DFT results

- VFeCoPd (Pmmm): WC (remark: doubtful) calculated band gap E_g 0.00 eV
- AgTlBr2Cl2 (Cm): r²SCAN+D3(BJ) ΔE_f -0.77 eV atom⁻¹
- Pt2TaS6 (platinum tantalum sulfide) (C2/m), cell parameters taken from Zr2TaS6: DFT-r2SCAN average DOS within approximately ±0.2 eV of the Fermi level 0.526 states/eV per atom
- InVO4-III, +1% (001) biaxial strain: DFT-PBEsol E_strained − E_unstrained 1.454 meV/atom, average in-plane stress (tensile positive) 1.715 GPa
- PbSnS2 (lead tin sulfide) (Amm2): DFT (LDA) effective mass of electrons 0.19 m_0
- ordered SnS0.25Se0.25Te0.5 (P4/mmm): DFT-r2SCAN ΔE_f -0.27 eV atom⁻¹
- CsTlRuCl6 (cesium thallium ruthenium chloride) (F-43m): SevenNet-l3i5 (machine-learned potential) (remark: without LO-TO splitting) highest Γ-point phonon frequency 312 cm^-1
- ordered Mg0.5Zn0.5GaAlO4 (Imm2), (001) in-plane biaxial strain of -1.5%, no out-of-plane cell relaxation: DFT-PBEsol effective mass of electrons 0.31 m_0